DFT results

1. amorphous Si3N4 with 4.3 NH2 and 4.3 NH per nm², reaction BuSH → SBu* + H* (by S-H scission, opening one of the surface's Si-N bonds; BuSH = butanethiol), 1.16 nm² cell: ωB97M-V//r2SCAN+rVV10 (remark: r2SCAN+rVV10 missed its lab check on barriers; its edge-sharing tetrahedra may be unusually reactive; one patch of a glass that a learned potential made; the slab has a lower form) activation barrier (from the adsorbed state) 0.77 eV, transition-state energy (relative to the separated reactants) 0.00 eV
2. gaseous TeH(SH)⁻, doublet, anion of: hydrido(sulfanyl)tellurium: ωB97X-D3(BJ) Te-H distance (center to ligand) 1.652 Å, Te-S distance 2.932 Å, H-Te-S angle 87 degrees
3. diamond cubic Si (space group Fd-3m), C on Si's site next to interstitial Cr, in its lowest form at each charge: HSE06 change in formation energy at a hydrostatic volume change of -1.5% (charge 0) -73 meV, change in formation energy at a hydrostatic volume change of +1.5% (charge 0) 67 meV, change in formation energy at -2% biaxial strain in the (001) plane in the most favourable orientation (charge 0) -153 meV, change in formation energy at +2% biaxial strain in the (001) plane in the most favourable orientation (charge 0) 82 meV, change in formation energy at -1% strain under uniaxial stress along [110] in the most favourable orientation (charge 0) -105 meV, change in formation energy at +1% strain under uniaxial stress along [110] in the most favourable orientation (charge 0) -56 meV
4. ZnInGaO4 (space group R3m), Sc at the Zn position, single-mode RTA at T = 300 K, ordered approximant, net defect charge +1 e, 1×10²⁶ defects/m³, e-ph scattering omitted: r2SCAN + T-matrix and Boltzmann transport (remark: this method missed its lab check on dopants that give free carriers; the defect's scattering is probably a little low; the real, disordered material conducts heat much less well) phonon frequency (below which 50% of the heat is carried) 1.7 THz, phonon mean free path (below which 50% of the heat is carried) 190 nm
5. a-Al2O3 with a surface OH coverage of 7.2 per nm², bis(cyclopentadienyl)dihydridomolybdenum adsorbed on a full inhibitor layer of (dimethylamino)trimethylsilane (bound by SiMe3(NMe2) + H* → SiC3H9* + C2H7N; 2.7 per nm²), surface cell area 1.11 nm²: optB88-vdW//r2SCAN+rVV10 (remark: not checked against measurements; one patch of a glass that a learned potential made; the slab has a lower form) molecular adsorption energy (negative if bound) -0.86 eV
6. SiOCN glass (H atomic fraction 11%, model stoichiometry Si40O40N18C10H14), reaction Si-O + NH3 → Si-NH2 + H-O of one molecule with one Si-O bond, at a typical Si–O–Si linkage of 114°, breaking bond 1.64 Å, target Si bonded to 4 O, leaving O to 2 Si: transition-state theory on r2SCAN+rVV10 (remark: not checked against measurements; the glass is a bond-switching model; the search may have missed a lower form; no tunnelling or back reaction) log10 of the prefactor in s⁻¹ (including the zero-point term, 900 °C) 13.8
7. polar o-Hf0.25Zr0.75O2 with 6.25% of the cations replaced by Sc and 1.56% of the O sites left vacant as compensation, no applied stress, random alloy modelled by one Zr23Hf7Sc2O63 SQS, single-domain, axis convention: 1 the longest axis, 3 parallel to P on the fluorite-referenced branch: HSE06 (remark: not checked against measurements) elastic constant C44 85 GPa, elastic constant C55 77 GPa, elastic constant C66 114 GPa
8. cation–anion codoped Pca2₁ Hf0.5Zr0.5O2 (La on 12.5% of cation sites, F on 6.25% of anion sites), zero external stress, single Hf14Zr14La4O60F4 SQS cell, lowest-lying free (unconstrained) switching path found, 32-f.u. cell: PBEsol (remark: not checked against measurements) switching barrier 36.8 meV per formula unit
9. SiO2/Si(110), Si dangling bond (backed by three Si, a centre of the Pb family) near the interface, 0.7 Å into the Si from interface 2, total charge 0, reaction: Si• + HF → Si-F + H: r2SCAN + harmonic transition-state theory (remark: one path at one site in one model; the released atom ends up bonded, not free; an end point may not be fully relaxed; more than one step, with one saddle converged; only H's modes are counted; no tunnelling; not checked against measurements) kinetic isotope effect on the reverse rate, hydrogen over deuterium (at 125 °C) 2.5, kinetic isotope effect on the reverse rate, hydrogen over deuterium (at 400 °C) 1.8
10. amorphous In-Ga-Zn oxide (In:Ga:Zn = 5:1:3), Zn atom (bonded to 4 O at 1.91 to 2.10 Å), defect-free, quenched sample 2: r2SCAN with semicore states (remark: such values missed their lab check; a learned potential made the glass; the sign means little, as η is near 1) quadrupole coupling C_Q of ⁶⁷Zn -20.5 MHz
11. gas-phase reaction InMe2(NMe2) → InHMe2 + MeN=CH2: ωB97M(2)//PBE0-D3(BJ) (remark: not checked against measurements) activation enthalpy at 298 K (one step) 144.9 kJ/mol
12. single Hf adatom on suspended graphene containing a H-passivated divacancy, one H on each of its 4 edge atoms: RPBE on r2SCAN+rVV10 geometries (remark: not checked against measurements; leaving the opening costs more) barrier to pass through the sheet from where it lands 1.28 eV
13. RuCp2 adsorbed on θ-TaN(0001), with a full layer of NH in the places of the next N, coverage 1.12 per nm², intact: rev-vdW-DF2 (remark: not checked against measurements; an idealized termination) adsorption energy (negative if bound) -0.51 eV
14. silicon adatom on the (110) face of RhAl with both aluminum and rhodium in the terminating layer: optB88-vdW//rev-vdW-DF2 (remark: the same calculation in rev-vdW-DF2 missed its lab check) formation energy (against SiH4(g) and H2(g)) -0.34 eV
15. Cu(hfac)(cod) adsorbed on Al-terminated θ-CuAl2(001), cod: 1,5-cyclooctadiene, hfac: hexafluoroacetylacetonate: rev-vdW-DF2 (remark: this method missed its lab check on binding energies; a bond is so stretched that an adsorbate may be little more than its pieces; some starts fell apart, so it may be short-lived) harmonic free energy of adsorption at 10 Pa (200 °C) -1.62 eV, harmonic free energy of adsorption at 10 Pa (300 °C) -1.31 eV, harmonic free energy of adsorption at 10 Pa (400 °C) -1.00 eV
16. a-TiO2 with a surface OH coverage of 4.1 per nm², reaction O-H* + Hf(MeCp)2Me(OMe) → O-Hf(MeCp)2Me* + MeOH (Hf(MeCp)2Me(OMe) = methoxo(methyl)bis(methylcyclopentadienyl)hafnium), 10 Pa gas pressure, 1.46 nm² cell: transition-state theory on optB88-vdW//r2SCAN+rVV10 (remark: r2SCAN+rVV10 missed its lab check on sticking probabilities; one patch of a glass that a learned potential made; with estimated vibrations) log10 of the net rate per site in s⁻¹, ignoring competing reactions (150 °C) 4.1, log10 of the net rate per site in s⁻¹, ignoring competing reactions (250 °C) 4.1, log10 of the net rate per site in s⁻¹, ignoring competing reactions (350 °C) 4.0, log10 of the net rate per site in s⁻¹, ignoring competing reactions (450 °C) 4.0
17. low-k organosilicate glass (SiCOH) with a 1:1 CH3:Si ratio (Si22C22O33H66 supercell), one Ne atom, transition state at a single cell's bottleneck: centre to nearest atom of the empty glass 1.28 Å, shortest guest–glass separation Ne···H 2.22 Å: r2SCAN+rVV10 (remark: the glass is a bond-switching model) harmonic wavenumber of the guest with the glass held still (highest mode) 160 cm-1, harmonic wavenumber of the guest with the glass held still (2nd highest mode) 110 cm-1
18. third transition state in the aqueous cleavage of the Si-C bond of SiF3-CH3 (a cluster model of a low-k organosilicate) by water, 2 further explicit waters, in pure water, associative path; at this point: Si-C breaks and 2 H transfers: B3LYP-D4/C-PCM Si-C distance (bond to the leaving group) 2.034 Å, magnitude of the imaginary frequency 1183 cm-1
19. LiAl (space group Fd-3m), random vacancies on the Al sublattice, 12% of Al sites, equivalent to 6.2 per 100 total lattice sites: PBEsol (remark: many defects may have changed form on relaxing) shortest distance from Al to the nearest Al 2.56 Å, shortest distance from Al to the nearest Li 2.63 Å, shortest distance from Li to the nearest Li 2.57 Å
20. SiC (space group P63mc), titanium on the silicon sublattice at the Si core of a vacancy-type Frank partial, 4H polytype, b = 1/4[0001], line direction ⟨11-20⟩, fault plane (0001), lowest-energy core found, one defect every 12.3 Å along the line: r²SCAN (remark: this method missed its lab check in Si; the clean core has a lower form, which was corrected for) binding energy to the dislocation (positive if they attract, charge 0) 1.12 eV
21. Zn–Te pair (neutral atoms, isolated), lowest state identified, negative values mean the tellurium end is negative: scalar-relativistic r2SCAN dipole moment (1.3 Å apart) -1.07 D, dipole moment (1.4 Å apart) -1.53 D, dipole moment (1.5 Å apart) -1.94 D, dipole moment (1.6 Å apart) -2.30 D, dipole moment (1.8 Å apart) -2.95 D, dipole moment (2 Å apart) -3.49 D
22. gas-phase dissociation Ir(chd)⁻ → Ir⁻ + chd, chd: 1,3-cyclohexadiene: ωB97M-V//ωB97X-D3(BJ) (remark: not checked against measurements) dissociation energy at 0 K 1.38 eV
23. ZB GaN containing 16.7% magnesium and 8.33% niobium (cation basis), zero pressure, one Ga36Mg8Nb4N48 SQS: HSE06 on r2SCAN+rVV10 geometries (remark: this method missed its lab check) computed band gap (counting any defect levels) 1.75 eV
24. an O vacancy with added Cl near the interface of amorphous SiO2 on amorphous InGaZnO4, 0.8 Å into the amorphous InGaZnO4 from interface 1: r²SCAN (remark: one site in one model; shallow levels aren't counted) stable charge across the gap of amorphous InGaZnO4 1 e
25. freestanding (100)-oriented monoclinic Hf0.5Zr0.5O2 (P21/c) thin film with a thickness of 6 cation layers, alternating Hf and Zr planes, 2 NH3 adsorbed per 27 Å² cell on each surface: HSE06 on r2SCAN+rVV10 geometries (remark: not checked against measurements; sensitive to the arrangement of H; the k-mesh can miss a band edge) ionisation energy (mean of both faces) 5.17 eV
26. o-Hf0.5Zr0.5O2(100) on a-SiO2, O atom (bonded to 3 Si at 1.80 to 1.86 Å; 4.7 Å from the defect's centre; 4.7 Å into the amorphous SiO2 from the interface) at an O vacancy (charge +2; 4.6 Å into the amorphous SiO2 from the interface) in a stack: HSE06 ΔSCF (remark: atoms' shifts narrowly missed their lab check; one small model of the interface; the alloy is an ordered stand-in; atoms move off their sites; includes this model's interface dipole; not converged with the cell's size) core-level O 1s binding-energy shift (relative to the mean line inside the orthorhombic Hf0.5Zr0.5O2 without the defect) 4.43 eV
27. In-substituted wurtzite GaN (8.33% cation-site substitution), unstressed single-domain crystal, disorder represented by a single Ga44In4N48 quasirandom cell: PBEsol (remark: the same calculation in r2SCAN+rVV10 missed its lab check) piezoelectric constant d33 3.0 pm/V, piezoelectric constant d31 -1.6 pm/V, piezoelectric constant d15 -3.5 pm/V, piezoelectric constant d33,f of a clamped film (along c) 2.19 pm/V
28. surface reaction SiH3SiH2SiH2_ads → SiH2SiH2_ads + SiH3_ads at the Co/Si-terminated (100) surface of CoSi: RPBE//rev-vdW-DF2 (remark: an adsorbate has partly split) activation barrier from the adsorbed reactant 0.45 eV
29. (0001)-oriented SiO2 in the α-quartz phase with an uncovered, siloxane-bridged surface, reaction MeOH → OMe* + H* (dissociative adsorption), cell area 1.44 nm²: HSE06-D3(BJ)//r2SCAN+rVV10 with a CCSD(T) cluster correction (remark: r2SCAN+rVV10 missed its lab check on barriers; a higher saddle may lie on the way; may be largely strain; the saddle covers only part of the step; the saddle may be that of another motion) activation barrier (from the adsorbed state) 1.84 eV, transition-state energy (relative to the separated reactants) 1.59 eV
30. OH-terminated m-HfO2(001) (7.6 bridging OH nm⁻²), N atom (in C9H24HfN3; bonded to 2 C and Hf, and to Hf of the surface) of the adsorbed product of the step O-H* + Hf(NEtMe)4 → O-Hf(NEtMe)3* + HNEtMe, θ = 0.95 nm⁻²: r2SCAN ΔSCF on r2SCAN+rVV10 geometries (remark: its lab check passed, but had no case like this; the product may have lower forms) core-level N 1s binding energy (from the vacuum level of the adsorbate-free surface, calibrated to one measured line) 402.74 eV
31. gas-phase dissociative electron attachment e⁻ + SiEt(NMe2) → Si(NMe2)⁻ + C2H5: PBE0-D3(BJ)//ωB97X-D3(BJ) (remark: not checked against measurements; a ground state's spin is unsure) thermochemical threshold energy at 0 K 2.51 eV
32. Al(C2H5)I2* decomposition to AlI2* + C2H5* on an Al-terminated γ-TiAl(110) slab: optB88-vdW//rev-vdW-DF2 (remark: this method puts whole depositions too far uphill) reaction energy (each species adsorbed separately) 0.15 eV